Calculated properties

Ti3Sn11O7 (space group P21), element: Sn | r2SCAN meta-GGA | range of the isomer shifts of ¹¹⁹Sn's sites: 0.39 mm/s | quadrupole splitting of ¹¹⁹Sn: 1.37 mm/s